Calculated properties

DFT-r2SCAN predicts that RbCoPaS3 (Cmcm) has a charge-current spin polarization P_j of -100 %.
r2SCAN+U+rVV10 predicts that Cs2LiNiBr6 (P-3m1) has a charge-current spin polarization P_j of 99 %.